formula, space group, system, theory, remark, result
DyTiGe, -, "(001) film, about 8 Å thick, with Lu for the outermost Dy", HSEsol, -, density of states within about 0.2 eV of the Fermi level 0.453 states/eV per atom
Y2IrPt3Al4, P-4m2, -, TM, -, density of states within about 0.4 eV of the Fermi level 0.543 states/eV per atom
Sc9Ga3O2, P-3m1, -, r²SCAN, -, density of states within about 0.4 eV of the Fermi level 0.838 states/eV per atom
Ni6Ga8Al (10-11) surface, R-3, 11.1-Å-thick slab, HSE06, doubtful: it includes the strain energy of another functional's geometry, surface energy 1.73 J/m2
WCo4Al (10-10) surface, P-3m1, 8.0-Å-thick slab, HSE06, doubtful, work function 4.46 eV
LaAgCuGe2, I-4m2, -, PBEsol, without LO-TO splitting, top optical phonon 244 cm-1
TaRh, P21/m, "Zr substituting for Ta, 1 in 16", HSE06, -, density of states within about 0.4 eV of the Fermi level 0.534 states/eV per atom
TiTa6Nb2 (11-20) surface, P-3m1, 6.9-Å-thick slab, HSE06, doubtful: it includes the strain energy of another functional's geometry, surface energy 2.47 J/m2
LaYO3 (lanthanum yttrium oxide), C2/m, -, MS-PBEl, doubtful: it includes the strain energy of another functional's geometry, energy of mixing from La2O3 and Y2O3 in the P-3m1 structure 22.93 meV/atom
Ta2W3S10, P1, "O substituting for S (site 10 of 10), 1 in 20", r2SCAN+D3(BJ), -, lattice constant a 3.218 Å; lattice constant b 6.363 Å; lattice constant c 14.04 Å; mean distance from the doped site to its 3 nearest neighbours 2.058 Å; change in volume per atom -0.975 %
Si5C3, P3m1, "neutral Si vacancy (V_Si) (site 3 of 5), 32 atoms per supercell", SCAN, -, density of states within about 0.4 eV of the Fermi level 0.100 states/eV per atom
Cs2RhF4Cl2 (100) surface, I4/mmm, 3.5-Å-thick slab, PBEsol+SOC, -, ionization energy 5.83 eV